[DFT (LDA)] wurtzite AlN with 16.7% B on the cation sublattice, fully relaxed Al40B8N48 supercell, one special quasi-random structure: κ_⊥ (static, perpendicular to c, fixed strain) = 8.72, static dielectric constant along c at fixed strain = 10.17
[DD-PBE0 on HSE06 geometries] bixbyite In2O3 [No. 206], N–Si complex (N_O–Si_In), charge +3, spin 1/2, on the In site with 6 O at a mean 2.19 Å, about C1 symmetry, nucleus: O with 1 N at 1.36 Å and 2 In at 2.31 to 2.35 Å, 1.36 Å from the atom with the most spin: isotropic ¹⁷O HFCC = -20.5 MHz, ¹⁷O anisotropic HFCC A_aniso (A∥ = A_iso + 2A_aniso) = -35.6 MHz, ¹⁷O NQCC = -11.4 MHz, local spin population from Voronoi analysis = 0.197 electrons
[r2SCAN+rVV10//rev-vdW-DF2] decomposition of surface-bound PF2O to surface-bound PF2 and oxygen adatom on Pt(111) (remark: not checked against measurements): reaction energy E_rxn, non-interacting separate adsorbates = 0.73 eV
[PBE0-D3(BJ)/SMD//B3LYP-D4 with no outer waters] aqueous conversion of [Pt(SO4)(H2O)3] (square planar, singlet, ligand bound by 1 sulfuryl O) to [Pt(SO4)(H2O)2] (square planar, singlet, ligand bound by 2 sulfuryl O), balanced by liquid water; ligand, in any protonation state: sulfate (remark: not checked against measurements): standard Gibbs energy change (ΔG°, 25 °C) = 10.1 kJ mol⁻¹
[BEEF-vdW on rev-vdW-DF2 geometries] clean Ru(0001) single-crystal surface, ordered monolayer of the alkyne C14H26 (R-C≡CH → RCC* + ½ H2, R = dodecyl) (remark: this kind of calculation missed its lab check): packing density with the lowest energy per molecule among 3.97, 4.54 and 5.29 = 5.29 molecules/nm²
[r2SCAN+rVV10] monolayer MoS2 with 1.4 × 10¹⁴ cm⁻² of adsorbed fluorine, 1.40 nm^2 surface supercell: number of broken back bonds per cell = 0.0
[LAK on r2SCAN geometries] low-density amorphous InGaZnO4 (5.53 g/cm³), O atom (of a hydroxyl; neighbours In at 2.19 Å (which has 6 O), In at 2.20 Å (6 O), Zn at 2.27 Å (4 O); H at 0.981 Å; 0.98 Å from the defect) at interstitial H (charge +1; as a hydroxyl; nearest metals In at 2.6 Å, In at 2.6 Å, Zn at 2.8 Å, Ga at 3.0 Å and Ga at 3.0 Å) (remark: such values missed their lab check; a learned potential made the glass): NQCC C_Q for ¹⁷O = -5.87 MHz, EFG asymmetry parameter η = 0.42
[r2SCAN+rVV10] Ta/N co-doped CaTiO3 perovskite (1 Ta replacing Ti and 1 N replacing O per 8 f.u.), most favorable arrangement found, P1 symmetry, no external stress (remark: not checked against measurements): ECN of Ti = 5.9, largest Ti displacement magnitude u_max from ideal positions = 0.08 Å, average bond length d_av of Ta = 1.989 Å, shortest Ta bond length = 1.930 Å, ECN of Ta = 5.9, largest Ta displacement magnitude u_max from ideal positions = 0.06 Å
[PBEsol ΔSCF on HSE06 geometries] nitrided SiO2/Si(001), O atom (bonded to 2 Si at 1.62 to 1.63 Å with an angle of 129°; 3.4 Å from the defect's centre; 2.0 Å into the amorphous SiO2 from the interface) at a Si dangling bond (backed by three Si) with added F (charge 0; 0.6 Å into the Si from the interface) in a stack (remark: atoms' shifts narrowly missed their lab check; one small model of the interface): ΔE_B(O 1s) relative to the same atom in the defect-free system = -0.09 eV, contribution of initial-state effects to the oxygen 1s XPS shift compared with the same atom without the defect = -0.13 eV, final-state relaxation contribution to the O 1s BE shift vs. the same atom with no defect = 0.04 eV
[transition-state theory on rev-vdW-DF2//r2SCAN+rVV10] a-SiO2 with a surface OH coverage of 4.1 per nm², reaction O-H* + MoO2Cl2 → O-MoO2Cl* + HCl at a full inhibitor layer of hexamethyldisilazane (bound by SiMe3(NHSiMe3) + H* → SiC3H9* + SiC3H11N; 2.8 per nm²), less one molecule per cell,, cell footprint 1.45 nm², gas pressure set to 10 Pa (remark: not checked against measurements; one patch of a glass that a learned potential made; the slab has a lower form; with estimated vibrations): log10(net TOF / s⁻¹) at 250 °C, without competing reactions = -3.3, log10(net TOF / s⁻¹) at 400 °C, without competing reactions = -2.6, log10(net TOF / s⁻¹) at 550 °C, without competing reactions = -2.2
[DD-PBE0 on HSE06 geometries] α-quartz GeO2 [P3121], vacancy of O next to a vacancy of O, charge +1, spin 1/2, about C1 symmetry, nucleus: Ge with 4 O at 1.70 to 1.92 Å, part of the defect, 4.74 Å from the atom with the most spin (remark: this charge is never the stable one; the isotropic part lacks core polarization): isotropic hyperfine coupling A_iso of the ⁷³Ge nucleus = 0.04 MHz, uniaxial part (A∥ − A_iso)/2 of the Ge-73 hyperfine tensor = -0.03 MHz
[HSE06 on r2SCAN+rVV10 geometries] NaCl-type Zn0.67Mg0.33O with Ga on 12.5% of cation sites, compensated by 6.25% cation-site vacancies, fully relaxed Zn23Mg16Ga6O48 supercell, one special quasi-random structure (remark: this method missed its lab check): calculated band gap (counting any defect levels) = 3.5 eV
[r2SCAN+rVV10] hydrogenated amorphous silicon nitride (SiN:H) with 20% H (modelled as Si44N62H26), reaction Si-H + HF → Si-F + H2 of one molecule with one Si-H bond, at one 1.49 Å bond picked for a low product, with the attacked Si bonded to 1 H and 3 N, and the leaving H to 1 Si, at the transition state (remark: the glass is a bond-switching model): imaginary frequency (rest of the glass fixed) = 441 cm^-1, Si(attacked)–H(leaving) distance = 1.67 Å, r(Si_attacked–F_molecule) = 2.25 Å, F(molecule)–H(transferred) distance = 1.12 Å, d(H_leaving–H_transferred) = 1.02 Å
[DFT (PBEsol)] wurtzite AlN with 16.7% Lu on the cation sublattice, (0001) film, -2% biaxial strain, one Al40Lu8N48 SQS (remark: not checked against measurements): unit-cell edge length a = 3.150 Å, c lattice parameter = 5.136 Å
[DFT (r2SCAN)] polar orthorhombic (Pca21) HfO2 with Si on 3.12% of the cation sites and uncompensated vacancies on 3.12% of the O sites, stress-free, one quasi-random Hf31SiO62 cell, uniform polarization reversal through the tetragonal structure (remark: the same calculation in r2SCAN+rVV10 missed its lab check; the tetragonal structure is distorted; real films switch at far lower fields): intrinsic coercive field from max. dE/dP along the path, forward switching = 16.3 MV/cm, intrinsic coercive field for backward switching, from the steepest slope of the energy path = 13.7 MV/cm
[harmonic transition-state theory on optB88-vdW//rev-vdW-DF2] reaction MoCp(CO)2(NO)* → Mo(cyclo[CCHCHCHCH])(CO)2(NO)* + H* on Mo(111) (remark: the same calculation in rev-vdW-DF2 missed its lab check on barriers; the barrier may be too low, as DFT didn't follow the whole path; it probably has a faster way to split): decadic logarithm of the forward rate coefficient in s⁻¹ at 200 °C = 4.6, decadic logarithm of the forward rate coefficient in s⁻¹ at 300 °C = 6.3, decadic logarithm of the forward rate coefficient in s⁻¹ at 400 °C = 7.4, lg(k_rev/s⁻¹) at 300 °C, site-normalised, unit coverages = 9.4, log10 of the reaction probability per incident gas molecule at 300 °C = 0.0